Computed values

Within r2SCAN+rVV10, an inhibitor layer of butylsilane (bound by SiH3(nBu) → SiC4H11* + ½ H2) on clean TiN(100) (1.78 nm² slab cell, inhibitor loading 0.6 molecules/nm²) is found to have a Φ of 3.05 eV.

an adlayer of NH2 on Ni/Si-terminated NiSi(010) (axes b < a < c) (1.16 nm² cell) was studied in rev-vdW-DF2 (remark: the surface itself rearranges; lies above a mixture of thinner and denser layers in rev-vdW-DF2; may be far too high, as forms that rebuild the surface were set aside), where its work function Φ at 13.0 nm⁻² equals 2.42 eV and its mean atoms-in-molecules (Bader) net charge per adsorbate at 13.0 per square nanometre equals -0.70 e.

Within rev-vdW-DF2, atomic oxygen overlayer on the nickel (111) surface (in-plane cell area 0.85 nm²) is found to have a work function Φ at 15.3 nm⁻² of 7.01 eV, a mean atoms-in-molecules (Bader) net charge per adsorbate at 15.3 per square nanometre of -0.69 e, a work function Φ at 16.5 nm⁻² of 7.08 eV and a mean atoms-in-molecules (Bader) net charge per adsorbate at 16.5 per square nanometre of -0.67 e.

an adlayer of Cp on Ru(10-11) (1.59 nm² cell) was studied in rev-vdW-DF2, where its work function Φ at 0.6 nm⁻² equals 4.69 eV, its mean atoms-in-molecules (Bader) net charge per adsorbate at 0.6 per square nanometre equals -0.51 e, its work function Φ at 1.3 nm⁻² equals 4.26 eV, its mean atoms-in-molecules (Bader) net charge per adsorbate at 1.3 per square nanometre equals -0.57 e, its work function Φ at 1.9 nm⁻² equals 3.95 eV and its mean atoms-in-molecules (Bader) net charge per adsorbate at 1.9 per square nanometre equals -0.59 e.

Within rev-vdW-DF2, CsCl-type RuSi(110) slab with Ru/Si termination and a N(CH3)2 adsorbate layer (in-plane cell area 0.97 nm²) is found to have a work function Φ at 1.0 nm⁻² of 4.32 eV, a mean atoms-in-molecules (Bader) net charge per adsorbate at 1.0 per square nanometre of -0.61 e, a work function Φ at 2.1 nm⁻² of 3.74 eV, a mean atoms-in-molecules (Bader) net charge per adsorbate at 2.1 per square nanometre of -0.63 e, a work function Φ at 3.1 nm⁻² of 3.39 eV and a mean atoms-in-molecules (Bader) net charge per adsorbate at 3.1 per square nanometre of -0.64 e.

Within rev-vdW-DF2, one Pt atom on free-standing pristine monolayer 1H-NbS2 (where it lands, in a periodic sheet of 48 atoms) is found to have a work function Φ from the vacuum level on the atom's side of 5.89 eV.

Within r2SCAN+rVV10, a full inhibitor layer of 1-octanethiol (bound by OctSH → C8H17S* + ½ H2) on clean (111) facet of Cu (1.48 nm² slab cell, inhibitor loading 6.1 molecules/nm²) is found to have a Φ of 2.94 eV.

A free-standing 2.34 nm thick (001) film of TiSi2 (Fddd) (with a the shortest axis and c the longest, 11 atomic layers) was studied in PBEsol on rescaled r2SCAN geometries (remark: this method missed its lab check on elements' work functions), where its work function Φ equals 3.68 eV.

Os grown pseudomorphically on Pd(111) (3 ML film) was studied in r2SCAN+rVV10 (remark: the program warned about an electronic state; the slab's magnetism may be an artefact), where its Φ equals 5.42 eV, its nearest-neighbor distance from the first layer to substrate Pd equals 2.73 angstrom, its mean Bader charge per first-layer atom equals 0.04 e, its top-layer spin magnetic moment per atom (Hirshfeld, absolute value) equals 0.01 μB and its d-band center of the topmost atomic layer (E_F = 0) equals -1.65 eV.

Within r²SCAN, a freestanding (0001) thin film (t = 4.93 nm) of MoP (molybdenum phosphide) (P-6m2) (31-layer slab, Mo-terminated on both sides) (remark: this method missed its lab check on elements' work functions) is found to have a work function Φ of 4.13 eV.

Within rev-vdW-DF2, an adlayer of 1,5-cyclooctadiene on the Ir(111) surface (1.61 nm² cell, cod: 1,5-cyclooctadiene) (remark: a forced packing, past saturation) is found to have a work function Φ at 3.7 nm⁻² of 4.35 eV, a mean atoms-in-molecules (Bader) net charge per adsorbate at 3.7 per square nanometre of -0.15 e, a work function Φ at 4.3 nm⁻² of 4.37 eV, a mean atoms-in-molecules (Bader) net charge per adsorbate at 4.3 per square nanometre of -0.17 e, a work function Φ at 5.0 nm⁻² of 4.08 eV and a mean atoms-in-molecules (Bader) net charge per adsorbate at 5.0 per square nanometre of -0.19 e.

the (110) facet of Mo5Si3, Si-terminated, with adsorbed Si atoms (in-plane cell area 1.01 nm²) was studied in rev-vdW-DF2 (remark: at best metastable in rev-vdW-DF2; lies above a mixture of thinner and denser layers in rev-vdW-DF2), where its work function Φ at 15.9 nm⁻² equals 4.38 eV and its mean atoms-in-molecules (Bader) net charge per adsorbate at 15.9 per square nanometre equals -0.01 e.

Ta grown pseudomorphically on Re(0001) (3 ML film) was studied in r2SCAN+rVV10, where its Φ equals 5.42 eV, its nearest-neighbor distance from the first layer to substrate Re equals 2.78 angstrom, its mean Bader charge per first-layer atom equals 0.27 e, its top-layer spin magnetic moment per atom (Hirshfeld, absolute value) equals 0.00 μB and its d-band center of the topmost atomic layer (E_F = 0) equals 1.08 eV.

Within RPBE on rescaled r2SCAN geometries, a freestanding nanowire (growth direction [110], diameter 0.86 nm) of NiAl (nickel monoaluminide) (Pm-3m) (20-atom Al10Ni10 repeat unit) (remark: this method missed its lab check on elements' work functions) is found to have a work function Φ of 4.24 eV.

Within r²SCAN, a freestanding (001) thin film (t = 1.77 nm) of NbAs (niobium arsenide) (I41md) (asymmetric slab of 12 atomic layers, ordered O adlayer (8.3 atoms/nm²) on the Nb-terminated top surface) (remark: this method missed its lab check on elements' work functions) is found to have an average work function of the top and bottom surfaces of 5.26 eV.

Within PBEsol on rescaled r2SCAN geometries, a freestanding nanowire (growth direction [110], diameter 1.04 nm) of Au (gold) (Fm-3m) (14-atom repeat unit) (remark: this method missed its lab check on elements' work functions) is found to have a work function Φ of 5.17 eV.

Within rev-vdW-DF2, an adsorbed layer of C2H5 on Al-terminated RuAl(100) (in-plane cell area 1.07 nm²) is found to have a work function Φ at 0.9 nm⁻² of 3.64 eV, a mean atoms-in-molecules (Bader) net charge per adsorbate at 0.9 per square nanometre of -0.80 e, a work function Φ at 2.8 nm⁻² of 4.02 eV, a mean atoms-in-molecules (Bader) net charge per adsorbate at 2.8 per square nanometre of -0.78 e, a work function Φ at 3.7 nm⁻² of 4.12 eV and a mean atoms-in-molecules (Bader) net charge per adsorbate at 3.7 per square nanometre of -0.77 e.

C5H5 adsorbed on Mo(321) (in-plane cell area 1.67 nm²) was studied in rev-vdW-DF2, where its work function Φ at 0.6 nm⁻² equals 4.13 eV, its mean atoms-in-molecules (Bader) net charge per adsorbate at 0.6 per square nanometre equals -0.50 e, its work function Φ at 1.2 nm⁻² equals 3.86 eV, its mean atoms-in-molecules (Bader) net charge per adsorbate at 1.2 per square nanometre equals -0.77 e, its work function Φ at 1.8 nm⁻² equals 3.62 eV and its mean atoms-in-molecules (Bader) net charge per adsorbate at 1.8 per square nanometre equals -0.88 e.

Within PBEsol on rescaled r2SCAN geometries, a free-standing 3.06 nm thick (100) film of Al3Sc (Pm-3m) (15 atomic layers, both faces Al-terminated) (remark: this method missed its lab check on elements' work functions) is found to have a work function Φ of 4.38 eV.

Within r2SCAN+rVV10, Rh grown pseudomorphically on Ru(0001) (3 ML film) is found to have a Φ of 5.21 eV, a nearest-neighbor distance from the first layer to substrate Ru of 2.66 angstrom, a mean Bader charge per first-layer atom of -0.06 e, a top-layer spin magnetic moment per atom (Hirshfeld, absolute value) of 0.48 μB and a d-band center of the topmost atomic layer (E_F = 0) of -1.91 eV.

Within rev-vdW-DF2, atomic F adlayer on Si-terminated tetragonal WSi2(112) (in-plane cell area 1.24 nm²) (remark: the surface itself rearranges) is found to have a work function Φ at 7.2 nm⁻² of 6.20 eV, a mean atoms-in-molecules (Bader) net charge per adsorbate at 7.2 per square nanometre of -0.85 e, a work function Φ at 9.6 nm⁻² of 6.41 eV, a mean atoms-in-molecules (Bader) net charge per adsorbate at 9.6 per square nanometre of -0.85 e, a work function Φ at 12.1 nm⁻² of 6.52 eV and a mean atoms-in-molecules (Bader) net charge per adsorbate at 12.1 per square nanometre of -0.85 e.

an adlayer of iPr-dad on Ni-terminated δ-Ni2Si(100) (axes b < a < c) (1.57 nm² cell, iPr-dad: 1,4-diisopropyl-1,4-diazabutadiene) was studied in rev-vdW-DF2 (remark: the surface itself rearranges), where its work function Φ at 1.9 nm⁻² equals 3.45 eV and its mean atoms-in-molecules (Bader) net charge per adsorbate at 1.9 per square nanometre equals -0.60 e.

an adsorbed layer of NH2 on Si-terminated Mo3Si(110) (in-plane cell area 1.35 nm²) was studied in rev-vdW-DF2 (remark: the surface itself rearranges; at best metastable in rev-vdW-DF2), where its work function Φ at 15.5 nm⁻² equals 2.43 eV and its mean atoms-in-molecules (Bader) net charge per adsorbate at 15.5 per square nanometre equals -0.73 e.

A freestanding (100) thin film (t = 1.1 nm) of CoSi (cobalt monosilicide) (P213) (film of 20 atomic layers, two mixed Co/Si surfaces cut 0.87 Å above the underlying Co/Si layer, top surface covered with an ordered hydrogen adlayer of 5.2 atoms nm⁻²) was studied in RPBE on rescaled r2SCAN geometries (remark: this method missed its lab check on elements' work functions), where its average work function of the top and bottom surfaces equals 4.46 eV.

a single Fe atom on unsupported graphene with a 5-7-7-5 Stone-Wales defect (adsorption site, 72-atom periodic sheet) was studied in r2SCAN+rVV10, where its work function Φ from the vacuum level on the atom's side equals 4.31 eV.

Within r2SCAN+rVV10, pseudomorphic Co/TiC(100) with a clean substrate surface (3 ML film) is found to have a Φ of 4.20 eV, a nearest-neighbor distance from the first layer to substrate C of 1.89 angstrom, a mean Bader charge per first-layer atom of 0.05 e, a top-layer spin magnetic moment per atom (Hirshfeld, absolute value) of 1.96 μB and a d-band center of the topmost atomic layer (E_F = 0) of -1.71 eV.

Within rev-vdW-DF2, an adlayer of (CH3)3CN on Si-terminated hexagonal MoSi2(10-11) (1.78 nm² cell) is found to have a work function Φ at 3.9 nm⁻² of 3.38 eV and a mean atoms-in-molecules (Bader) net charge per adsorbate at 3.9 per square nanometre of -1.45 e.

Within rev-vdW-DF2//r2SCAN+rVV10, the (100) face of cubic TaN carrying 10.4 adsorbed chlorine atoms per nm², with no adsorbates beforehand (surface area of 0.77 nm² per cell) (remark: a rebuilt layer, which a real surface needn't reach; r2SCAN+rVV10's magnetism here may be an artefact; the slab may be too thin; the starting surface has a lower form) is found to have a Φ of 5.27 eV and a ΔWF vs. unmodified surface of 1.75 eV.

Os grown pseudomorphically on Ru(0001) (overlayer coverage Θ = 1 monolayer) was studied in r2SCAN+rVV10, where its Φ equals 5.49 eV, its nearest-neighbor distance from the first layer to substrate Ru equals 2.59 angstrom, its mean Bader charge per first-layer atom equals -0.09 e, its top-layer spin magnetic moment per atom (Hirshfeld, absolute value) equals 0.00 μB and its d-band center of the topmost atomic layer (E_F = 0) equals -1.76 eV.

Within RPBE on rescaled r2SCAN geometries, a freestanding nanowire (growth direction [100], diameter 0.48 nm) of RhAl (rhodium aluminide) (Pm-3m) (4-atom Al2Rh2 repeat unit) (remark: this method missed its lab check on elements' work functions) is found to have a work function Φ of 3.91 eV.

A freestanding (100) thin film (t = 1.22 nm) of PtAl (P213) (10 atomic layers, both surfaces Al/Pt-terminated and cleaved 0.92 Å above the next Al/Pt layer) was studied in RPBE on rescaled r2SCAN geometries (remark: this method missed its lab check on elements' work functions), where its work function Φ equals 4.36 eV.

Within rev-vdW-DF2, SiCl overlayer on Rh(211) (in-plane cell area 1.07 nm²) is found to have a work function Φ at 5.6 nm⁻² of 5.56 eV, a mean atoms-in-molecules (Bader) net charge per adsorbate at 5.6 per square nanometre of 0.63 e, a work function Φ at 7.5 nm⁻² of 5.48 eV, a mean atoms-in-molecules (Bader) net charge per adsorbate at 7.5 per square nanometre of 0.66 e, a work function Φ at 9.4 nm⁻² of 5.34 eV and a mean atoms-in-molecules (Bader) net charge per adsorbate at 9.4 per square nanometre of 0.67 e.